crystal, symmetry, system, functional, remark, quadrupolar coupling constant of ⁹¹Zr [MHz]
monoclinic ZrO2, P21/c, "C on O's site next to C on O's site, charge -1, spin 1/2, on the O site with 4 Zr at a mean 2.21 Å and the O site with 3 Zr at a mean 2.09 Å, about C1 symmetry, nucleus: Zr with 6 O at 2.11 to 2.21 Å and 1 C at 2.41 Å, 2.95 Å from the atom with the most spin", PBEsol on HSE06 geometries, not checked against measurements; this charge is never the stable one, -21.0